Simulation summary

formula, system, functional, remark, ¹⁷O quadrupole coupling C_Q (eQV_zz/h) [MHz]
low-density amorphous structure of InGaZnO4 at 5.53 grams per cubic centimetre, "O atom (bonded to 2 In and 2 Ga at 1.87 to 2.55 Å), defect-free, melt-quenched sample 1", LAK on r2SCAN geometries, "such values missed their lab check; a learned potential made the glass; the sign means little, as η is near 1", -2.04